Relaxed structures from a DFT study of Nb on W's site next to O on Se's site in WSe2 (P63/mmc); 2H polytype, at the measured lattice

They can include metastable forms, forms that only their symmetry keeps from distorting, and reference structures, such as a clean host or a free molecule. Many lattices were held, and may come from another functional. Learned potentials proposed many of the starting structures, and made any amorphous part.

A supercell with the defect (1 Nb, 1 O, 79 Se and 39 W atoms, charge -1), relaxed in r2SCAN:
120
Lattice="6.564 -11.3692 0 3.282 0 12.96 -11.487 -8.5269 0" pbc="T T T"
Se -3.283 -18.949 1.569
Se -4.923 -16.105 1.567
Se -1.644 -16.107 1.566
Se -6.561 -13.261 1.567
Se -3.291 -13.26 1.567
Se -0.002 -13.262 1.566
Se 3.283 -13.263 1.569
Se -8.203 -10.422 1.569
Se -4.926 -10.43 1.566
Se -1.645 -10.423 1.565
Se 1.641 -10.421 1.567
Se 4.923 -10.422 1.57
Se -6.566 -7.581 1.568
Se -3.283 -7.58 1.567
Se -0.001 -7.578 1.568
Se 3.281 -7.58 1.569
Se -4.923 -4.739 1.566
Se -1.641 -4.738 1.57
Se 1.642 -4.737 1.57
Se 0 -1.896 1.571
W -4.923 -17.999 3.239
W -1.64 -18.001 3.238
W -6.564 -15.157 3.236
W -3.284 -15.156 3.236
W -0.001 -15.16 3.233
W -8.203 -12.316 3.239
W -4.924 -12.316 3.244
W -1.644 -12.316 3.236
W 1.641 -12.316 3.235
W 4.923 -12.316 3.241
W -9.845 -9.474 3.238
W -6.564 -9.474 3.238
W -3.286 -9.475 3.233
W -0.003 -9.475 3.234
W 3.282 -9.474 3.238
W -4.924 -6.632 3.236
W -1.642 -6.632 3.238
W 1.641 -6.631 3.24
W -3.284 -3.79 3.237
W 0.001 -3.791 3.24
Se -3.281 -18.947 4.909
Se -4.925 -16.104 4.907
Se -1.641 -16.104 4.906
Se -6.565 -13.265 4.911
Se -3.283 -13.265 4.907
Se 0.002 -13.266 4.9
Se 3.28 -13.264 4.907
Se -8.206 -10.421 4.909
Se -4.923 -10.419 4.91
Se -1.644 -10.418 4.902
Se 1.638 -10.422 4.906
Se 4.924 -10.42 4.909
Se -6.563 -7.578 4.907
Se -3.283 -7.58 4.906
Se -0.002 -7.58 4.907
Se 3.282 -7.578 4.908
Se -4.926 -4.737 4.906
Se -1.643 -4.738 4.909
Se 1.642 -4.737 4.91
Se 0 -1.894 4.909
Se -1.609 -12.3 7.86
Se -3.284 -15.17 8.041
Se -4.932 -12.318 8.041
Se 1.647 -12.327 8.048
Se -0.004 -9.467 8.049
Se -1.634 -18.003 8.061
Se 3.287 -15.161 8.072
Se 0.011 -15.142 8.057
Se 4.921 -12.319 8.073
Se -6.562 -9.472 8.062
Se -3.261 -9.477 8.058
Se 3.289 -9.473 8.061
Se 6.568 -9.473 8.07
Se -4.912 -6.629 8.073
Se -1.639 -6.632 8.074
Se 1.638 -6.634 8.074
Se 4.926 -6.632 8.073
Se 0.004 -3.791 8.078
Se 3.286 -3.795 8.074
Se 1.642 -0.949 8.073
W -1.636 -16.099 9.719
W 1.642 -16.094 9.736
W 3.273 -13.265 9.737
Nb -3.178 -13.207 9.687
W -0.071 -13.198 9.665
W -1.619 -10.52 9.666
W -4.913 -10.424 9.72
W 1.637 -10.427 9.716
W 4.923 -10.424 9.736
W 8.211 -10.418 9.736
W -6.558 -7.579 9.733
W -3.269 -7.59 9.739
W -0.004 -7.591 9.737
W 3.282 -7.582 9.737
W 6.569 -7.575 9.734
W -1.639 -4.739 9.744
W 1.644 -4.741 9.744
W 4.933 -4.74 9.738
W -0.002 -1.893 9.744
W 3.289 -1.896 9.737
O -1.59 -12.29 10.722
Se -1.63 -17.986 11.397
Se 3.275 -15.154 11.407
Se -3.25 -15.129 11.402
Se -0.031 -15.082 11.372
Se -4.878 -12.307 11.404
Se 1.577 -12.319 11.38
Se 4.913 -12.314 11.408
Se -6.543 -9.476 11.397
Se -3.228 -9.543 11.374
Se -0.033 -9.534 11.38
Se 3.27 -9.482 11.398
Se 6.569 -9.467 11.402
Se -4.918 -6.632 11.402
Se -1.639 -6.644 11.409
Se 1.639 -6.646 11.407
Se 4.933 -6.631 11.403
Se 0.002 -3.79 11.412
Se 3.295 -3.791 11.407
Se 1.649 -0.943 11.405
